Calculated properties

WSe2 (P63/mmc), 2H polytype, in tension along [10-10], other stresses relaxed by r2SCAN+rVV10 -> E (small strain) 192 GPa
CdSe (cadmium selenide) (No. 216), under uniaxial tension along [110], all other stress components relaxed by r2SCAN -> E (small strain) 44 GPa
SiC (silicon carbide) (No. 186), 6H, uniaxial tensile stress along [21̄1̄0] by r2SCAN -> E (small strain) 499 GPa
IrO₂ (iridium oxide) (No. 136), rutile type, tensile loading in the [001] direction, transverse and shear stresses relaxed by r2SCAN -> E (small strain) 525 GPa
W₅Si₃ (pentatungsten trisilicide) (No. 140), W₅Si₃ structure, under uniaxial tensile stress along [100] by r2SCAN -> E (small strain) 397 GPa
ZrN (zirconium nitride) (No. 225), under uniaxial tension along [211], all other stress components relaxed by r2SCAN -> E (small strain) 357 GPa
WS2 (P63/mmc), 2H polytype, in tension along [2-1-10], other stresses relaxed by r2SCAN+rVV10 -> E (small strain) 242 GPa
RuSi (ruthenium monosilicide) (No. 221), under uniaxial tension along [221], all other stress components relaxed by r2SCAN -> E (small strain) 221 GPa
ZnO (zinc oxide) (No. 186), WZ, [101̄1] tension, other σ_ij = 0 by r2SCAN -> E (small strain) 110 GPa
MgF₂ (magnesium fluoride) (No. 136), rutile type, tensile loading in the [001] direction, transverse and shear stresses relaxed by r2SCAN -> E (small strain) 178 GPa